Simulation summary

| compound | case | theory | remark | net Bader charge of the oxygen atom in the ground state [e] | q_Bader(O) with the core hole (hole charge included) [e] |
|---|---|---|---|---|---|
| α-cristobalite SiO2(101) with 4.9 single silanols per nm² | surface O atom (bonded to H and Si, and to Hf of the adsorbate; level with the adsorbate-free surface's top heavy atom) beside the adsorbed product of the step O-H* + Hf(OiPr)4 → O-Hf(OiPr)3* + iPrOH, coverage 0.61 per nm² | r2SCAN on r2SCAN+rVV10 geometries | the product may have lower forms | -1.46 | -1.03 |